r2SCAN+rVV10 predicts that Cs2AgZn2 (space group R-3m) (remark: the magnetic order is undecided) has a maximum on-site magnetic moment of 0.02 μ_B, a saturation magnetic polarisation J_s of 0.02 T and a Fermi-level spin polarization magnitude of 22 %.
DFT-HSE06 gives Sr2CuF6 (space group Cmce) a HSE06 maximum zone-center phonon frequency without the non-analytical term correction of 507 cm-1, a maximum IR mode intensity calculated with HSE06 of 291 km/mol per formula unit, a volume-normalised total infrared band strength at the HSE06 level of 13.42 km/mol per Å³ and a fraction of the total IR intensity in the strongest line (HSE06) of 16 %.
DFT-r2SCAN gives the (111) face of chalcopyrite BeGeP2 (remark: may be polar) a γ_surf of 1.29 J/m^2.
r2SCAN, from the optical spectrum predicts that dihafnium sulfide (Hf2S) (space group Pnnm) has a plasma frequency of the Drude term of 2.70 eV.
r2SCAN+rVV10 gives Zr2ON2 (space group C2/m) a magnetic moment per atom of 0.00 μB/atom.
derived from AMSET without the carriers' screening of phonons (r2SCAN's bands fitted to HSE06's, with spin-orbit coupling), and from the phonons' Boltzmann equation (r2SCAN) predicts that Ag2MgSiTe4 (space group I-4) (temperature: 300) has a peak p-type ZT at 900 K with the lattice thermal conductivity scaled from 300 K of 1.991.
DFT-r2SCAN predicts that the (001) face of MnPd4 (space group I4/m) has a γ_surf of 1.71 J/m^2.
the Boltzmann equation for a metal (r2SCAN, scaled by Ziman's formula, with PBEsol's spin-orbit correction) predicts that Hf4ZrC5 (space group I4/m) has a phonon contribution to the resistivity at 77 K from Ziman's formula with the r2SCAN functional and any spin-orbit coupling (SOC) correction of 1.03 μΩ cm.
DFT-r2SCAN gives Ba3Bi2V3O14 (space group P-1) a crystal density of 5.53 g/cm³, an energy above the convex hull of competing phases of 49 meV per atom and a cohesive energy of 5.47 eV/atom.
DFT-r2SCAN predicts that the (10-10) face of Li2Pr2Cu15 (space group R-3m) has a γ_surf of 1.44 J/m^2.
DFT-r2SCAN gives Ba3Rh(CN)3 (space group P6_3/m) an incompressibility of 52 GPa.
optB86b-vdW predicts that AuGeTe (space group Pmn2_1) has an exfoliation energy of 26.0 meV Å⁻².
DFT-PBEsol predicts that Nb2BN (space group Cmcm) has a magnetic moment per atom of 0.00 μB/atom.
linear response in PBEsol predicts that SrCa3Cu (space group P2_1/m) has a λ_e-ph of 0.18.
r2SCAN+rVV10 predicts that In5Sn2Bi5 (space group C2/m) has a mean atomic volume of 28.8 A^3/atom.
DFT-r2SCAN gives the (001) face of orthorhombic inverse perovskite Ca3GeO (space group Pnma) a γ_surf of 0.83 J/m^2.
Boltzmann equation in r2SCAN gives BaGa4O7 (space group C2/c) a wave-like tunneling fraction of the lattice thermal conductivity at 300 K from the Boltzmann transport equation with r2SCAN of 8.28 %, a r2SCAN anisotropy ratio (max/min) of the lattice thermal conductivity κ_L at 300 K of 1.68, a r2SCAN phonon thermal conductivity κ_ph in the direction of poorest heat conduction at 300 K of 3.70 W m⁻¹ K⁻¹, a mean relative phonon linewidth at 300 K (r2SCAN) of 1.9 % and an isotropic average of the lattice thermal conductivity tensor at 300 K (Boltzmann transport, r2SCAN meta-GGA) of 4.65 W m⁻¹ K⁻¹.
r2SCAN+rVV10 gives ScPtGa (space group Pnma) a mean atomic volume of 17.1 A^3/atom.
HSE06, on the structure from r2SCAN+rVV10, of the electrons alone, at long wavelengths predicts that Gd3AlO6 (space group Cmc2_1) has a double refraction of 0.018 and a n of 1.920.
r2SCAN+rVV10 gives Cu2HgSiSe3S (space group Cm) a shear modulus G of 26 GPa and a Young's modulus E of 70 GPa.
DFT-r2SCAN predicts that Fe3Co4Al (space group Im-3m) has a formation energy of -0.29 eV/atom.
r2SCAN+rVV10 gives the (010) face of YMoN3 (space group Pna2_1) a valence band maximum below the vacuum level of 5.74 eV.
DFT-r2SCAN gives Nb2InC MAX phase (space group P63/mmc) a formation energy of -0.53 eV/atom.
first-order quasi-harmonic phonons in HSE06 (with r2SCAN's k-mesh correction) predicts that Mg2CdO3 (space group P-3m1) has a mean atomic volume at 300 K from the HSE06 hybrid functional with lattice vibrations included of 10.70 A^3/atom and a fraction of the positive contribution to thermal expansion canceled by modes with negative Grüneisen parameters at 300 K (HSE06) of 0.00 %.